DFT results

[LC-ωPBE-D3(BJ)/SMD//B3LYP-D4] combined attack of HF and H₃O⁺ on a SiH₂(GeH₃)-OH cluster representing SiGe with Si–O bond rupture in aqueous medium, 1 M pre-complexed etchant, +3 explicit H2O, associative route (remark: this method missed its lab check): Gibbs energy barrier at 25 °C (largest rise from the reactants or any minimum reached first) = 45.5 kJ/mol, log10 of the Eyring rate per bond in s⁻¹ (25 °C, 1 mol/L of preassociated etchant) = 4.8
[ωB97M-V/C-PCM//B3LYP-D4] the aqueous cleavage of the Si-N bond of Si(NHSiH3)(NH2)2-NHSiH3 (a cluster model of silicon nitride) by HF2⁻ with NH4⁺, 3 further explicit waters, etchant at 1 mol/L, its parts already together, associative path (remark: this method missed its lab check; probably overstates the barrier, as another protonated group would leave first; ωB97M-V's Si-N barriers are far below those from measured etch rates): Gibbs energy barrier at 25 °C (largest rise from the reactants or any minimum reached first) = 44.7 kJ/mol, log10 of the Eyring rate per bond in s⁻¹ (25 °C, 1 mol/L of preassociated etchant) = 5.0